crystal & symmetry & case & theory & result \\
\hline
copper hafnium oxide (CuHfO3) & P-1, No. 2 & - & DFT-r2SCAN & highest magnetic moment on any atom 0.61 μB; energy of the lowest non-ferromagnetic order relative to the ferromagnetic state -40 meV per magnetic atom \\
zinc indium oxide (Zn3In2O4) & P-3m1, No. 164 & treated as non-magnetic & DFT-r2SCAN & mass density 6.21 g cm⁻³; E_coh 3.66 eV atom⁻¹; N(E_F) 0.112 per eV per atom \\
silver nickel fluoride (AgNiF4) & I4_1md, No. 109 & - & DFT-r2SCAN & calculated bandgap energy 0.20 eV \\
Cs2PtI4Cl2 & C2/m & - & DFT-HSE06 & calculated bandgap energy 1.50 eV \\
intermetallic ScCoPdSn(100) surface & P4/nmm, No. 129 & - & DFT-PBEsol & specific surface energy 1.45 J m-2 \\
V3(BO3)2 & Pnnm, No. 58 & start: r²SCAN & DFT (r2SCAN) & r²SCAN bandgap before the G₀W₀ correction 2.01 eV \\
Fe6TeO12 & R-3, No. 148 & - & DFT-r2SCAN & highest magnetic moment on any atom 3.81 μB; spontaneous magnetization 0.00 T; energy of the lowest non-ferromagnetic order relative to the ferromagnetic state -181 meV per magnetic atom \\
Sr8Ru4WTeO24 & P-1 & - & DFT-r2SCAN & volume per atom 12.8 Å^3/atom \\
intermetallic MnIr & I4_1/amd, No. 141 & - & DFT-r2SCAN & ΔE_f -0.37 eV atom⁻¹ \\
sodium copper oxide (NaCu2O2) & C2/m, No. 12 & - & r2SCAN+U & ΔE_f -1.05 eV atom⁻¹ \\
K3MnO3 & P21/c & - & DFT-r2SCAN & ΔE_f -1.72 eV atom⁻¹ \\
calcium tin oxide (Ca3SnO4) & R-3m, No. 166 & - & DFT-r2SCAN & ΔE_f -2.56 eV atom⁻¹ \\